With rVV10, we obtain for I6 Mo1 [R-3] (under 8 GPa) a lowest zone-centre optic mode frequency (negative when imaginary) of 60.06 1/cm.

Calculations on Ca3 Cd1 O4 [Cmmm] with r²SCAN+D3(BJ)-ATM yield a mean atomic volume of 13 A^3/atom.

With HISS, we obtain for Al1 Pt1 Ti1 [P63/mmc] an electronic DOS in a window of about ±0.2 eV centered on the Fermi energy of 0.462 states/eV per atom.

With LAK, we obtain for Ga3 Ir2 [P-3m1] an electronic DOS in a window of about ±0.2 eV centered on the Fermi energy of 0.478 states/eV per atom.

Calculations on Ba2 Be1 N2 [I4/mmm] (+0.75% [100] uniaxial strain) with revTPSS yield a calculated VBM–CBM gap of 0.8 eV.

With DFT-r2SCAN, we obtain for Ge1 La3 P1 Te2 Y1 [Pm] a calculated VBM–CBM gap of 0.0 eV.

Calculations on InBrI2 [Cm] with HSE06+D3 yield a calculated VBM–CBM gap of 2.7 eV.

With r²SCAN+D3(BJ), we obtain for K4 O6 S1 Se1 [P3m1] (-3% biaxial strain parallel to (0001)) a mean atomic volume of 17 A^3/atom.

With DFT-PBEsol, we obtain for Hf4InAl [P-6m2] a lowest zone-centre optic mode frequency (negative when imaginary) of 57.24 1/cm, a basal-plane resistivity due to electron-phonon scattering at 300 K of 70.09 μΩ·cm, a phonon-limited resistivity along the c axis at 300 K of 37.59 μΩ·cm, a total EPC strength λ of 0.635 and a mean free path l_e of conduction electrons at 300 K of 2.417 nm.

With DFT-r2SCAN, we obtain for Ge2 Pb3 Si1 [Imm2] a mean atomic volume of 31 A^3/atom.

With DFT-r2SCAN, we obtain for F6 Pt1 Rb1 [R-3m] (remark: doubtful: the cell's symmetry or starting geometry may have kept it from a lower structure) a theoretical density of 5.070 g/cm3, a unit cell dimension a of 7.704 Å, a unit cell dimension c of 7.541 Å and an average distance from the Rb site to its 12 nearest neighbors of 2.990 Å.

With PET-OMAD-S (machine-learned potential), we obtain for Cs1 I6 Sc1 Sr1 [P312] a ΔE_f of -1.6 eV atom⁻¹.

Calculations on MgCdSeS [Cc] with DFT-PBEsol yield a polycrystalline transverse sound velocity of 2.004 km/s and a Debye temperature from elastic constants of 229.1 K.

With DSH, we obtain for F6 La1 Rh1 [R-3] a calculated VBM–CBM gap of 8.5 eV.

Calculations on LuTi2Al3Ga [Fmm2] with DFT-PBEsol yield a K_0 of 104 GPa.

With BLYP, we obtain for Cd2 Hg1 Te4 Zn1 [P3m1] a ΔE_f of -0.4 eV atom⁻¹.

With DFT (LDA), we obtain for Rb2KAt3 [P-3m1] a Debye temperature from elastic constants of 103.8 K.

With DFT-HSE06, we obtain for Bi4 Hg1 Si2 Zn1 [I-4] a ΔE_f of 0.2 eV atom⁻¹.

With DFT-PBEsol, we obtain for Mo3 Pt1 Rh2 [P4/mmm] an elastic stiffness constant C33 of 495.0 GPa, an elastic stiffness constant C44 of 200.9 GPa, an orientationally averaged unscreened plasma frequency of 6.251 eV, a bare in-plane plasma frequency ω_p,ab of 6.729 eV, a ρ_0λ averaged over transport directions of 8.983 10⁻¹⁶ Ω m² and a ρ_0λ within the basal plane of 7.614 10⁻¹⁶ Ω m².

Calculations on AuIn2Sn2Sb [R-3m] with DFT-r2SCAN yield a unit cell dimension a of 5.425 Å, a unit cell dimension c of 18.18 Å, a theoretical density of 8.447 g/cm3 and an average nearest-neighbour interatomic distance of 2.889 Å.

Calculations on VMo [P4/nmm] (4 + 4 superlattice) with DFT-r2SCAN yield a mean atomic volume of 14 A^3/atom.

Calculations on Ge6 Ta1 V2 [C222] (cell parameters taken from TaNb2Ge6) with DFT-r2SCAN yield an average nearest-neighbour interatomic distance of 2.653 Å and an average distance from the V site to its 10 nearest neighbors of 2.785 Å.

Calculations on Cs2K2Mg4SbAs3 [I4mm] with optB88-vdW yield a mean atomic volume of 31 A^3/atom.

Calculations on RbInO2 [R3m] with DFT-HSE06 yield a calculated minimum vertical band gap of 3.778 eV.